Simulation summary

When neutral Se on the Ni site (next to 2 S and 4 Se) in a sheet of ordered NiSe1.5S0.5 (36 atoms per supercell, pure elements as reference) is calculated with WC (remark: doubtful: it includes the strain energy of another functional's geometry), the formation energy is 1.44 eV.
When Rb2KTa2NbO9 (space group P3m1) is calculated with MACE-MPA-0 (machine-learned potential), the modulus of rigidity (Hill average) is 34.94 GPa, the Young's modulus E in the Hill approximation is 93.74 GPa, the second-order elastic constant C11 is 200.9 GPa, the second-order elastic constant C12 is 66.27 GPa, the second-order elastic constant C13 is 35.91 GPa and the second-order elastic constant C33 is 210.3 GPa.
When a (010) slab of IrV5 (space group Cmmm, no. 65) (film 12.5 angstroms in thickness) is calculated with PBEsol, the work function is 4.77 eV.
When a sheet of ordered SnS0.25Se1.75 (space group Cm, no. 8) (2-layer stack) is calculated with r²SCAN+D3(BJ) (remark: doubtful), the conduction band minimum below the vacuum level is 5.22 eV.
When a (010) slab of LaSeO3F (space group P21/m, no. 11) (film 11.1 angstroms in thickness) is calculated with vdW-DF3-opt2 (remark: doubtful: it includes the strain energy of another functional's geometry), the specific surface energy is 0.46 J/m².
When a neutral vacant Y site in Rh4YSi2 (space group P42/mnm, no. 136) (28 atoms per supercell, pure elements as reference) is calculated with r2SCAN, the formation energy is 4.84 eV.
We ran SCAN+rVV10 on LaNi2In (space group R-3m) (remark: doubtful: it includes the strain energy of another functional's geometry) and found that its formation energy from the elements is -0.39 eV atom⁻¹.
We ran r2SCAN on a Ta atom occupying a Ti lattice site (site 2 of 2) in TiSi3C4 (space group P3m1, no. 156) (with 12.5% tantalum) and found that its total spin moment ms of the cell is 1 μ_B and its max. atomic spin moment ms is 0.112 μ_B.
We ran r2SCAN on AlZn2Ag4 (space group Cmmm, no. 65) (remark: doubtful) and found that its density of states N(E) averaged over approximately EF ± 0.4 eV is 0.262 states/eV per atom.
We ran PBEsol on the (110) surface of CaYRh2 (space group P4/mmm) (7.1 Å film) and found that its calculated band gap is 0.00 eV.
When Pb4Sn2S3Se3 (space group Pmm2) is calculated with HSE06, the calculated largest gap near EF is 0.263 eV and the calculated gap between the highest occupied and lowest unoccupied levels is 0.263 eV.
When the (110) surface of Co2PtNi2Al5 (space group P4/mmm) (8.0 Å film) is calculated with vdW-DF2, the calculated band gap is 0.00 eV.